Calculated properties

GaCuICl$_{3}$ (P1); r²SCAN+rVV10; CBM effective mass 0.53 m0
CsPbHoCl6 (P312); r²SCAN+rVV10; CBM effective mass 2.80 m0
PbCu2(TeO3)2Cl2 (P21); DFT (r2SCAN); CBM effective mass 8.10 m0
LiNaB$_{2}$N$_{2}$H$_{10}$ (P$\bar{1}$); r²SCAN+rVV10; CBM effective mass 1.50 m0
Mo$_{2}$MnBa$_{3}$O$_{9}$ (C2); r²SCAN+U; CBM effective mass 1.00 m0
GaAgCaF$_{6}$ (P$\bar{3}$1c); DFT (r2SCAN); CBM effective mass 0.56 m0
CsRbHfCl6 (P-31c); r²SCAN+rVV10; CBM effective mass 14.00 m0
ordered In$_{0.75}$Al$_{0.25}$Sb (P$\bar{4}$3m); r²SCAN+rVV10; CBM effective mass 0.05 m0